Calculated properties

According to WC, trigonal Al₂AsSb [No. 156] has a computed E_LUMO − E_HOMO of 0.152 eV.
According to r2SCAN+rVV10, a (100)-oriented surface of tetragonal Ge₂Rh₂Y [No. 139] (d_slab = 4.1 Å) has an electron work function of 4.48 eV.
At the PBE level, a neutral vacant sulfur site (3-fold site) in a sheet of S₃Sc₄Se₃ (supercell size: 20 atoms) (remark: doubtful: the moment doesn't fit the electron count, so bands are partly filled on this k-mesh) shows a net spin magnetic moment per cell of 1.247 Bohr magnetons and a largest on-site spin moment of 0.208 Bohr magnetons.
At the LDA level, zinc at the nickel position (site 1 of 3) in tetragonal Co₂Fe₃Ni₃ [No. 115] (16.7% Zn-doped) shows an average DOS within approximately ±0.4 eV of the Fermi level of 1.015 states/eV per atom, a spin polarization P close to the Fermi level of -38.52 %, a net spin magnetic moment per cell of 23.84 Bohr magnetons and a largest on-site spin moment of 2.566 Bohr magnetons.
According to HSE06+D3(BJ), pyrargyrite (Ag₃S₃Sb) has a computed largest Eg near the Fermi energy of 1.753 eV and a computed E_LUMO − E_HOMO of 1.753 eV. Measurements on Ag3S3Sb (R3c) find a band gap of 1.8 eV (pyrargyrite).
According to MACE-MPA-0 (machine-learned potential), orthorhombic HfN₄SiZr [No. 24] has a formation energy from the elements of -1.35 eV/atom.
According to MACE-MPA-0 (machine-learned potential), a neutral silicon self-interstitial in rhombohedral C₂HfSi [No. 160] (28-atom cell, chemical potentials of the pure elements) has a formation energy of -2.09 eV.
At the PBE+D3(BJ) level, a nanosheet of monoclinic Hf₂S₁₀Ti₂Zr [No. 5] (2-layer) shows a VBM depth below vacuum of 6.11 eV.
At the PBE level, tetragonal CGe₃ [No. 115] shows a cell parameter a of 3.644 Å and a length of lattice vector c of 5.297 Å.
According to SevenNet-0 (machine-learned potential), a neutral titanium-on-magnesium antisite defect (site 2 of 2) in rhombohedral GeMg₂O₆Ti [No. 146] (40-atom cell, chemical potentials of the pure elements) has a formation energy of 0.59 eV.
According to r2SCAN+rVV10, rhombohedral BiGeSbTe₄ [No. 160] has a formation energy from the elements of -0.15 eV/atom.
According to PBEsol, orthorhombic F₄NiPt [No. 65] has a cell parameter a of 6.853 Å, a b lattice parameter of 7.101 Å and a length of lattice vector c of 3.104 Å.